Computed values

crystal  case  theory  remark  log10 of the upper limit to the high-pressure-limit rate constant (s⁻¹) at 200 °C  log10 of the upper limit to the high-pressure-limit rate constant (s⁻¹) at 300 °C  log10 of the upper limit to the high-pressure-limit rate constant (s⁻¹) at 400 °C
gas-phase reaction In(iBu)3 → In(iBu)2 + iBu  -  a collision-limit estimate on r2SCAN-D4//PBE0-D3(BJ)  not checked against measurements  -3.6  0.7  3.7
gas-phase reaction AlMe2(OCH2CF3) → AlMe2 + OCH2CF3  -  a collision-limit estimate on CCSD(T)//PBE0-D3(BJ)  not checked against measurements  -37.5  -27.5  -20.6
gas-phase reaction Ge(thd)2 → Ge(thd) + thd  thd: 2,2,6,6-tetramethyl-3,5-heptanedionato  a collision-limit estimate on ωB97M-V//PBE0-D3(BJ)  not checked against measurements  -19.3  -12.1  -7.0
gas-phase reaction [InH2(OH)]2 → 2 InH2(OH)  -  a collision-limit estimate on ωB97M-V//PBE0-D3(BJ)  not checked against measurements  -3.5  0.3  3.0
gas-phase reaction [Ba(OMe)2]2 → 2 Ba(OMe)2  -  a collision-limit estimate on ωB97M(2)//PBE0-D3(BJ)  not checked against measurements  -2.4  1.6  4.4
gas-phase reaction ReCp(CO)2(py) → ReCp(CO)2 + pyridine  py: pyridine  a collision-limit estimate on ωB97M-V//PBE0-D3(BJ)  not checked against measurements  -1.3  2.2  4.7